Within r2SCAN+rVV10, the (0001) surface of HfS2 in R-3m (ending in S over Hf) is found to have a surface formation energy of 0.1 J/m^2.

Within r2SCAN+U, the CrCoY2O6(0 1 0) surface in P21/c, monoclinic (terminated by 2 O over Y) is found to have a surface formation energy of 1.8 J/m^2.

Within r2SCAN+rVV10, the (114) surface of CuIn3P2Te2 in P-4m2 (ending in CuIn3P2Te2 over CuIn3P2Te2) is found to have a surface formation energy of 0.6 J/m^2.

Within DFT (r2SCAN), the Pt2Mo-type Ni2V(1 1 0) surface (terminated by Ni2V over Ni2V) is found to have a surface formation energy of 2.5 J/m^2.

Within DFT (r2SCAN), the Ni3Fe(0 0 1) surface in C2/m, monoclinic (terminated by half a layer of Ni over Ni and Fe) is found to have a surface formation energy of 2.5 J/m^2.

Within DFT (r2SCAN), the shandite-type Pb2Pd3Se2(0001) surface (terminated by half a layer of Pb over Se) is found to have a surface formation energy of 0.4 J/m^2.

the CrNaF6(0 0 1) surface in Pnma, orthorhombic (terminated by F over 2 F and Cr) was studied in r2SCAN+U, where its surface formation energy equals 0.2 J/m^2.

Within DFT (r2SCAN), the Cu2AgSbS4(1 0 2) surface in I-42m, tetragonal (terminated by Cu2AgSbS4 over Cu2AgSbS4) is found to have a surface formation energy of 0.3 J/m^2.

Within DFT (r2SCAN), the SrLiP(0001) surface in P63/mmc, hexagonal (terminated by half a layer of Sr over LiP) (remark: The ionisation energy lies outside the usual range, so it may be wrong) is found to have a surface formation energy of 0.9 J/m^2.

Within r2SCAN+U, the (1 0 1) face of vanadium monoxide (VO) in Pmmn, orthorhombic (terminated by VO over VO) is found to have a surface formation energy of 1.4 J/m^2.

the ZrMg2O4(2 0 -1) surface in C2/m, monoclinic (terminated by O over Mg) was studied in DFT (r2SCAN), where its surface formation energy equals 1.0 J/m^2.

Within DFT (r2SCAN), the Al2BaSi3O4N4(1 3 0) surface in Cmc21, orthorhombic (terminated by AlON2 over Si) is found to have a surface formation energy of 1.7 J/m^2.

the Ga4Au3Sr2Si(1 1 2) surface in P-4m2, tetragonal (terminated by AuGa over Sr2AuGa2Si) was studied in DFT (r2SCAN), where its surface formation energy equals 0.8 J/m^2.

Within r2SCAN+rVV10, the PbAsF7(-1 3 1) surface in P-1, triclinic (terminated by half a layer of F over half a layer of As2F10, 2 F, Pb, Pb, half a layer of F and As2F10) is found to have a surface formation energy of 0.3 J/m^2.

the Ni2YSi(1 0 1) surface in Pnma, orthorhombic (terminated by Y over Y and Si) was studied in DFT (r2SCAN), where its surface formation energy equals 1.5 J/m^2.

the Mn2Y2Si2C(2 0 -1) surface in C2/m, monoclinic (terminated by half a layer of C over Y) was studied in DFT (r2SCAN), where its surface formation energy equals 2.0 J/m^2.